Computed values

At the GGA-PBEsol level, the band of the torsion of CH3 bonded to C (2 modes per cell) at the reacting site before the step O-SiH2(NHtBu)* + H2O → O-SiH2(OH)* + tBuNH2 (earlier: SiH2(NHtBu)2 binds at O-H and loses NHtBu as tBuNH2) on amorphous InGaZnO₄ with 6.9 OH/nm² (cell area 1.2 nm²) (remark: not checked against measurements; one small patch, and a learned potential made the glass) shows an integrated IR absorption intensity per cell, polarised along the surface normal of 0.0 km/mol.